DFT results

PBEsol predicts that Ti2MoAl5 (Pmmm) has a density of states within about 0.2 eV of the Fermi level of 0.642 states/eV per atom, a shear modulus (Hill average) of 72.75 GPa, a Young's modulus (Hill average) of 183.8 GPa, a Poisson's ratio (Hill average) of 0.264, a longitudinal speed of sound in a polycrystal of 7.160 km/s and a transverse speed of sound in a polycrystal of 4.057 km/s. HSE06 gives SrZn2GaSi (I4mm) a density of states within about 0.2 eV of the Fermi level of 0.201 states/eV per atom, a shear modulus (Hill average) of 52.49 GPa, a Young's modulus (Hill average) of 122.8 GPa, an elastic constant C11 of 122.2 GPa, an elastic constant C12 of 28.97 GPa and an elastic constant C13 of 29.56 GPa. r²SCAN-L gives Cr3Al (Pm-3n) a density of states within about 0.2 eV of the Fermi level of 0.727 states/eV per atom. PBEsol+D3(BJ) gives Ag3CuIn2 (Pm) (+2.25% shear, axes [001] and [010]) a density of states within about 0.2 eV of the Fermi level of 0.271 states/eV per atom. r2SCAN predicts that Sc3S4 (I4/mmm) (+1.6% biaxial strain in the (100) plane) has a density of states within about 0.2 eV of the Fermi level of 0.284 states/eV per atom, an energy relative to the unstrained cell of 6.657 meV/atom and a mean in-plane stress, positive in tension of 3.221 GPa. mBEEF gives In2N (P6_3mc) a density of states within about 0.2 eV of the Fermi level of 0.213 states/eV per atom. LDA predicts that La2PtAu (R-3m) has a density of states within about 0.2 eV of the Fermi level of 0.594 states/eV per atom and a mean Fermi velocity of 4.795 10⁵ m/s. rMS-RPBEl predicts that CdHfZn4 (P6/mmm) has a density of states within about 0.2 eV of the Fermi level of 0.292 states/eV per atom. HSE06 predicts that Sr2ScWS3O3 (Cm) (remark: doubtful: a missing or small moment may come from starting with too little spin, or none) has a density of states within about 0.2 eV of the Fermi level of 0.224 states/eV per atom. r²SCAN+rVV10 predicts that 1T-NiTe2 (P-3m1) has a density of states within about 0.2 eV of the Fermi level of 0.507 states/eV per atom and a mean Fermi velocity of 5.816 10⁵ m/s. r2SCAN predicts that VCo2Zn (P4/mmm) (+3% shear strain between [110] and [001]) has a density of states within about 0.2 eV of the Fermi level of 1.050 states/eV per atom, a mean Fermi velocity of 1.816 10⁵ m/s, an energy relative to the unstrained cell of 2.893 meV/atom and a shear stress of 2.732 GPa. PBEsol gives MgZrIrMn (F-43m) a density of states within about 0.2 eV of the Fermi level of 1.156 states/eV per atom, a mean Fermi velocity of 2.367 10⁵ m/s, a spin polarisation near the Fermi level of -55.14 %, a shear modulus (Hill average) of 43.95 GPa, a Young's modulus (Hill average) of 118.1 GPa and an elastic constant C11 of 146.4 GPa.